Computed values

1. fcc Ti, (110) slab, t_film = 18.6 Å: DFT-PBEsol mean distance to the nearest neighbour 2.809 Å, distance between the film's outermost nuclei 16.96 Å, shortest distance between two atoms 2.732 Å
2. hexagonal FePd [P6̄m2, no. 187], (112̄0) slab, t_film = 4.1 Å: DFT-PBE mean distance to the nearest neighbour 2.513 Å, distance between the film's outermost nuclei 2.815 Å, shortest distance between two atoms 2.347 Å